compound & symmetry & theory & r²SCAN bandgap excluding SOC [eV] \\
\hline
BrCu$_3$S$_3$Te & R3m & r2SCAN & 1.07 \\
C12H10Li2O6 & C2/c & r2SCAN & 2.53 \\
RbLiZnPo2 & I-4m2 & r2SCAN & 1.18 \\
calcium zirconium borate & R-3 & r2SCAN & 5.05 \\
Al$_4$BaO$_7$ & C2/c & r2SCAN & 4.35 \\
KPtRbS$_2$ & Imm2 & r2SCAN & 1.51 \\
Ca2(CN2)Cl2 & C2/m & r2SCAN & 5.04 \\
Rb$_3$S$_8$TiY$_3$ & R-3m & r2SCAN & 1.54 \\
Ag$_2$Ba$_2$S$_2$Se & C2/m & r2SCAN & 1.41 \\
Br$_2$Cl$_2$CsGeTl & I4mm & r2SCAN & 1.73 \\
Mg$_2$O$_8$Ti$_3$ & P6$_3$mc & r2SCAN & 3.17 \\
Br$_6$Cs$_2$KSc & Fm-3m & r2SCAN & 3.71 \\
C$_{16}$H$_{28}$Cl$_2$F$_6$P$_2$Pd & P-1 & r2SCAN & 2.77 \\
AlLi$_3$S$_6$Y$_2$ & C2/m & r2SCAN & 2.33 \\
CsTiF5 & Immm & r2SCAN & 4.81 \\
F$_8$GaKSn$_2$ & P-1 & r2SCAN & 4.09 \\